Simulation summary

At the r²SCAN on HSE06 geometries level, Si_Hf–W_Hf in monoclinic HfO2 (space group P2_1/c) (charge +1, spin 1/2, about C1 symmetry, nucleus: W with 7 O at 1.91 to 2.22 Å, part of the defect and with the most spin) (remark: transition-metal guests' couplings missed their lab check; the orbital term is left out, and may be large; the isotropic part lacks core polarization; in a test radical the isotropic part was over 25% off the all-electron value) shows a ¹⁸³W anisotropic HFCC (A∥ − A_iso)/2 of -30.4 MHz.